Ag₄Si (P4̄2₁c), (110) facet, 7.7 Å film | PET-OMat-S (machine-learned potential) | surface energy 0.7 J/m2
Ti5TaN6 (C2/m), (010) surface, 9.0 Å film | SevenNet-l3i5 (machine-learned potential) | surface energy 2.4 J/m2
AgCo (P3m1), (112̄0) facet, 8.1 Å film | EAM (force field) | surface energy 1.3 J/m2
AlInScY (F4̄3m), (110) facet, 12.5 Å film | DFT-HSE06 (remark: doubtful: it includes the strain energy of another functional's geometry) | surface energy 1.0 J/m2
TiSc₄N₅ (I4/mmm), (110) facet, 4.4 Å film | DFT-HSE06 (remark: doubtful: it includes the strain energy of another functional's geometry) | surface energy 1.3 J/m2
PdPtTe₂Se₂ (Pc), (010) facet, 13.0 Å film | HISS+SOC (remark: doubtful: it includes the strain energy of another functional's geometry) | surface energy 0.0 J/m2
La3RhIn3Sn2 (P-62m), (10-10) surface, 13.3 Å film | PET-OMat-S (machine-learned potential) | surface energy 0.6 J/m2
Ag4Zn2Ga5 (C2/m), (110) surface, 8.7 Å film | r²SCAN+SOC (remark: doubtful: it includes the strain energy of another functional's geometry) | surface energy 0.7 J/m2
GaAu₅Sc₆ (Cmmm), (010) facet, 21.4 Å film | optB88-vdW (remark: doubtful: it includes the strain energy of another functional's geometry) | surface energy 1.4 J/m2
WZn₂MgN₄ (I4̄2m), (100) facet, 4.7 Å film | N12 (remark: doubtful: it includes the strain energy of another functional's geometry) | surface energy 2.0 J/m2
CuLaS₂ (P3m1), (112̄0) facet, 8.1 Å film | r²SCAN+rVV10 | surface energy 0.7 J/m2
BaTa2O6 (C2/m), (010) surface, 7.8 Å film | r²SCAN+D3(BJ)-ATM | surface energy 0.9 J/m2